Co2AuTe4 [I4_1/amd], bromine on the tellurium site, 1 in 16 / vdW-DF3-opt1 (remark: doubtful: it includes the strain energy of another functional's geometry) / substitution energy 0.07 eV
CdHg6SeTe6 [Imm2], gallium on the mercury site (site 1 of 3), 1 in 12 / r²SCAN+SOC (remark: doubtful: it includes the strain energy of another functional's geometry) / substitution energy 0.22 eV
Sc2HfP2 [P4/mbm], tellurium on the phosphorus site, 1 in 16 / r²SCAN+D3(BJ) / substitution energy 1.68 eV
K2AuAgO4 [Pm], copper on the silver site, 1 in 4 / DFT (PBEsol) / substitution energy -1.14 eV
CoPtCu2 [P4mm], iridium on the platinum site, 1 in 8 / DFT-LDA (remark: doubtful: it includes the strain energy of another functional's geometry) / substitution energy 0.50 eV
P2WO8 [P-1], hydrogen on the oxygen site (site 4 of 6), 1 in 32 / DFT (r2SCAN) (remark: doubtful: it includes the strain energy of another functional's geometry) / substitution energy 5.25 eV
Pd3Ag2Sn [P2/m], zinc on the palladium site (next to 6 Ag, 4 Pd and 2 Sn), 1 in 12 / vdW-DF2 (remark: doubtful: it includes the strain energy of another functional's geometry) / substitution energy 0.49 eV
Y2Rh5P2 [P4/mmm], Te substituting for P, 1 in 8 / DFT (r2SCAN) (remark: doubtful: two programs disagree under PBEsol) / substitution energy 2.16 eV
La4Ti3O12 [R-3], sulfur on the oxygen site (4-fold site), 1 in 24 / hybrid DFT (HSE06) / substitution energy 3.36 eV
In3GaAl2N6 [C2], Cd substituting for Al, 1 in 8 / r²SCAN+rVV10 / substitution energy 5.59 eV
Ba2AuO2Cl [R-3m], Br substituting for Cl, 1 in 7 / DFT (r2SCAN) / substitution energy 0.40 eV
BaI2O6 [C2/c], chlorine on the oxygen site (site 3 of 3), 1 in 24 / r²SCAN+D4 / substitution energy 1.85 eV
rhombohedral CdSnO3, hydrogen on the oxygen site, 1 in 24 / DFT (r2SCAN) / substitution energy 4.30 eV
Nb3Ga2C [P4132], W substituting for Nb, 1 in 12 / rev-vdW-DF2 (remark: doubtful: it includes the strain energy of another functional's geometry) / substitution energy 1.13 eV
La4AgZn2Al [R-3m], tin on the aluminum site, 1 in 4 / DFT (r2SCAN) / substitution energy -0.82 eV
orthorhombic LaGaO3, titanium on the lanthanum site, 1 in 8 / DFT (r2SCAN) / substitution energy 4.02 eV
fergusonite YNbO4 [C2/c], hafnium on the yttrium site, 1 in 8 / DFT (r2SCAN) (remark: doubtful: two programs disagree under PBEsol) / substitution energy 2.15 eV
Si4Ge3Sn [C2], carbon on the tin site, 1 in 6 / DFT (PBEsol) / substitution energy 0.56 eV
NbWMoSe6 [Cm], nitrogen on the selenium site (site 3 of 6), 1 in 18 / rVV10 / substitution energy 0.97 eV
MgLaCuZn [F-43m], calcium on the magnesium site, 1 in 8 / N12 (remark: doubtful: it includes the strain energy of another functional's geometry) / substitution energy 0.46 eV
HfZr3CN3 [P4mm], tungsten on the zirconium site (next to 6 N), 1 in 12 / PET-OMat-S (machine-learned potential) / substitution energy 3.92 eV
Ga7P5Sb2 [Cm], zinc on the gallium site (site 3 of 7), 1 in 21 / DFT (PBEsol) / substitution energy -0.09 eV
Hg5Zn2Se7 [P1], sulfur on the selenium site (site 2 of 4), 1 in 14 / mBEEF (remark: doubtful: it includes the strain energy of another functional's geometry) / substitution energy 0.02 eV
Ra2VNbO6 [I4/mmm], gadolinium on the radium site, 1 in 6 / DFT (PBEsol) (remark: not the ground state; doubtful) / substitution energy -0.24 eV
La2ZnPtO6 [C2/m], aluminum on the zinc site, 1 in 4 / PET-OMat-S (machine-learned potential) / substitution energy -3.33 eV
LaZn5Ga2 [Immm], tin on the gallium site, 1 in 8 / r²SCAN+D3(BJ)-ATM (remark: doubtful: it includes the strain energy of another functional's geometry) / substitution energy 0.53 eV
MgV2O4 [P3m1], titanium on the vanadium site (site 6 of 6), 1 in 12 / vdW-DF-cx (remark: doubtful: it includes the strain energy of another functional's geometry) / substitution energy -1.81 eV
Sc2Ni4GaGe3 [P-4m2], Zn substituting for Ge (4-fold site), 1 in 12 / DFT (PBEsol) / substitution energy 0.73 eV
Yb2InGe2 [P4/mbm], silver on the indium site, 1 in 6 / DFT (PBEsol) / substitution energy 0.26 eV
B-Nb2O5 [C2/c], germanium on the niobium site, 1 in 8 / DFT (r2SCAN) / substitution energy 6.55 eV
RbKAg2Te2 [P-3m1], manganese on the silver site, 1 in 8 / hybrid DFT (HSE06) (remark: doubtful: it includes the strain energy of another functional's geometry) / substitution energy 0.96 eV
Ti2Te3 [R-3], I substituting for Te, 1 in 18 / DFT (PBEsol) / substitution energy 0.11 eV